Computed values

| Compound | Symmetry | System | Functional | Remark | Result |
|---|---|---|---|---|---|
| gas-phase reaction Mg(dmae)2 → Mg(dmae) + dmae | - | dmae: 2-dimethylaminoethoxo | a collision-limit estimate on r2SCAN-D4//PBE0-D3(BJ) | not checked against measurements | log₁₀ of the upper-bound high-pressure-limit rate coefficient in s⁻¹ at 200 °C -27.3; log₁₀ of the upper-bound high-pressure-limit rate coefficient in s⁻¹ at 300 °C -18.8; log₁₀ of the upper-bound high-pressure-limit rate coefficient in s⁻¹ at 400 °C -12.8 |
| single W adatom on the Cu_0.75In_0.25 top layer of Cu(111) | - | - | r2SCAN+rVV10 | this method missed its lab check on metal adatoms; functionals disagree on its spin; the added element's arrangement is assumed; one such structure, met by chance | adsorption energy from the isolated gas-phase atom, surface-incorporated or rearranged configuration -4.064 eV |
| diamond cubic Si | Fd-3m | Au on Si's site next to Sb on Si's site, net spin 2 μB at charge 0 and 1 μB at charge -1 | DD-r2SCAN + one-dimensional multiphonon theory with HSE06 coupling | the spin is unsure; from an extrapolated curve; other routes probably dominate; such values missed their lab check badly, and real capture can be far faster | direct multiphonon-emission cross section for valence-band hole capture at 300 K, q = -1 1e-21 cm² |
| single Mn atom on free-standing ML 1H-WS2 with a pair of nearest-neighbour vacant S columns | - | - | RPBE on r2SCAN+rVV10 geometries | the same calculation in r2SCAN+rVV10 missed its lab check | Eb at the lowest-energy site, relative to the free atom (positive = bound) 2.61 eV; saddle-point energy for passing through, measured from the free-atom limit -0.04 eV; energy at the global minimum site vs. adatom on the pristine sheet -2.66 eV; ΔETS for passing through the sheet (ref. adatom on pristine sheet) -0.09 eV |
| 2H-MoTe2 (P63/mmc) substitutionally doped with arsenic to 5.4×10²⁰ cm⁻³ (2.08% of the tellurium sites) | - | bulk layered crystal, periodic array of neutral dopants, at the undoped r2SCAN+rVV10 lattice, no spin-orbit coupling | TASK on r2SCAN+rVV10 geometries | the same calculation in HSE06 missed its lab check; the sampled k-points may miss some valleys | blue shift of the absorption edge -0.048 eV |
| CaNi2Si | P63/mmc | r2SCAN structure | LAK + Boltzmann transport with a constant mean free path | not checked against measurements | transverse Lorentz-force magnetoresistance Δρ/ρ (mean over three axes, B × MFP = 100 T nm) 1.8 %; transverse Lorentz-force magnetoresistance Δρ/ρ (mean over three axes, B × MFP = 1000 T nm) 23 %; longitudinal orbital MR ratio [ρ(B) − ρ(0)]/ρ(0) at Bℓ = 100 T nm, three-axis mean 1.1 %; longitudinal orbital MR ratio [ρ(B) − ρ(0)]/ρ(0) at Bℓ = 1000 T nm, three-axis mean 10 % |
| free-standing (110) slab of polar orthorhombic (Pca21) HfO2 with 3 cation layers | - | polar axis c, bare | r2SCAN+rVV10 | not checked against measurements; it may have no barrier to the lower form; only metastable; the k-mesh can miss a band edge | mean electron affinity χ of the two faces, referenced to the bulk conduction band minimum 0.94 eV |
| amorphous In-Ga oxide (In:Ga = 3:1) | - | O atom (neighbours Ga at 1.86 Å (which has 3 O), In at 2.13 Å (5 O), In at 2.21 Å (5 O); 1.88 Å from the defect) at an O vacancy holding one H (charge -1; as H on metal; the missing O was bonded to 3 In and 1 Ga; nearest metals Ga at 1.3 Å, In at 1.7 Å, In at 2.6 Å, In at 2.6 Å and In at 3.7 Å) | LAK on r2SCAN geometries | such values missed their lab check; a learned potential made the glass; metals trap two of the electrons, and in HSE06 such forms are almost never as stable as charge +1; the sign means little, as η is near 1 | ¹⁷O QCC (C_Q) 3.71 MHz; quadrupolar asymmetry 0.95 |
| bare Si0.5Ge0.5(001)-2×1 surface | - | reaction BH3(g) → BH2* + H* (dissociative adsorption) at the two atoms of one dimer (bare Si and bare Si), 2.46 nm² cell | RPBE//r2SCAN+rVV10 | r2SCAN+rVV10 missed its lab check on barriers; one random arrangement of the alloy | activation energy from the adsorbed state 0.10 eV; ΔETS with reactants at infinite separation as reference -1.49 eV; activation energy of the reverse reaction 0.03 eV |
| neutral Cl loss channel in DEA to gaseous YCl3(OH2) leaving YCl2(OH2)⁻ as a loosely bound complex | - | - | B2GP-PLYP-D3(BJ)//ωB97X-D3(BJ) | not checked against measurements | thermochemical threshold Eth(0 K) 4.63 eV |
| gas-phase DI process e⁻ + SeO2(OH) → 2e⁻ + SeO2⁺ + OH | - | - | r2SCAN-D4//ωB97X-D3(BJ) | not checked against measurements | thermochemical threshold Eth(0 K) 12.69 eV |
| gaseous WF5(OtBu) | - | name: (tert-butoxo)pentafluorotungsten | ωB97M-V//ωB97X-D3(BJ) | not checked against measurements; the ion is at best metastable | ionization energy (adiabatic) 10.42 eV |
| gas-phase dissociative electron attachment e⁻ + BMe3(NH3) → BMe2(NH3)⁻ (as loosely held pieces) + CH3 | - | - | ωB97M-V//ωB97X-D3(BJ) | not checked against measurements | thermochemical threshold Eth(0 K) 4.62 eV |
| β-trisilicon tetranitride | - | native N interstitial, net spin 1 μB at charge -2 and 0 μB at charge -3, in a metastable form at charge -3 | HISS | one charge is never the lowest (negative U); such barriers missed their lab check, and real ones can be far lower | classical thermal barrier for electron capture from the 1D configuration-coordinate model, starting charge state -2 0.04 eV; Marcus activation energy for electron capture by the defect in charge state -2 0.06 eV; ΔEb for h⁺ capture (Marcus), initial charge state -3 1.68 eV |
| a-SiO2 (4.1 OH/nm²) | - | reaction [C7H18NO2Si]* + Ru(tmm)(CO)3 → [C7H18NO2Si]Ru(tmm)(CO)2* + CO (Ru(tmm)(CO)3 = tricarbonyl(trimethylenemethane)ruthenium) at a full inhibitor layer of (3-aminopropyl)triethoxysilane (bound by APTES + H* → SiC7H18NO2* + C2H6O; 1.4 per nm²), 1.45 nm² cell | HSE06-D3(BJ)//r2SCAN+rVV10 | not checked against measurements; one patch of a glass that a learned potential made; other bonds change too; the slab has a lower form | reaction energy from the separated reactants to the adsorbed products 0.22 eV; reaction energy from the separated reactants to the separated products 0.23 eV |
| amorphous In2O3 | - | In atom (bonded to 5 O at 2.06 to 2.18 Å), defect-free, quenched sample 1 | r2SCAN meta-GGA | such values missed their lab check, which had only other elements; a learned potential made the glass | ¹¹⁵In NQCC (C_Q) 199 MHz; quadrupolar asymmetry 0.83 |